First-principles data

Pd<sub>5</sub>ZrCa<sub>4</sub>(1 1 0) (space group No. 123), film thickness 9.7 Å by HSE06 (remark: doubtful) => density of states within about 0.2 eV of the Fermi level 0.452 states/eV per atom
HfTaSi (space group P4/nmm), (100) surface, 7.6 Å film by LDA => density of states within about 0.2 eV of the Fermi level 1.032 states/eV per atom
Ni<sub>3</sub>ZrGe<sub>2</sub>(10-10) (space group No. 194), film thickness 6.8 Å by r2SCAN => density of states within about 0.2 eV of the Fermi level 0.625 states/eV per atom
InScO(10-11) (space group No. 166), film thickness 8.9 Å by r2SCAN => density of states within about 0.2 eV of the Fermi level 0.330 states/eV per atom
Zn<sub>4</sub>AuPt<sub>3</sub>(1 1 0) (space group No. 123), film thickness 6.0 Å by HISS (remark: doubtful) => density of states within about 0.2 eV of the Fermi level 0.253 states/eV per atom
L12 Rh<sub>3</sub>Ta(1 1 1), film thickness 4.4 Å by optB88-vdW => density of states within about 0.2 eV of the Fermi level 1.087 states/eV per atom
GaRhSr(1 0 1) (space group No. 129), film thickness 11.2 Å by PBEsol => density of states within about 0.2 eV of the Fermi level 0.799 states/eV per atom
Pd<sub>2</sub>Ta, slab model of the (001) surface, about 12 Å thick, with silver in place of the outermost palladium by TM => density of states within about 0.2 eV of the Fermi level 1.063 states/eV per atom